- GaAs (F-43m) with Mg on 3.7% of the Ga sites (8.1×10²⁰ cm⁻³), periodic array of neutral dopants, at the undoped r2SCAN lattice, no spin-orbit coupling: TASK on r2SCAN geometries (remark: not checked against measurements) number of free holes per dopant 1
- amorphous ternary oxide containing gallium and zinc in a mole ratio of 2 to 1, Ga atom (bonded to 4 O; 2.77 Å from the defect) at an O vacancy holding one H (charge +1; as H on metal; the missing O was bonded to 2 Ga and 1 Zn; nearest metals Ga at 1.8 Å, Zn at 2.2 Å, Ga at 2.8 Å, Ga at 3.1 Å and Ga at 3.3 Å): r2SCAN (remark: not checked against measurements; a learned potential made the glass; without the cell's charged background, about 0.2 eV higher per unit of positive charge; with the core hole its sign may differ) initial-state Ga 1s binding-energy shift (relative to its element's mean in the defect-free film) 0.88 eV, initial-state Ga 1s binding-energy shift (relative to the same atom without the defect) 0.67 eV